C2H3CuN4S (No. 14); r²SCAN+rVV10; energy of formation 0.10 eV/atom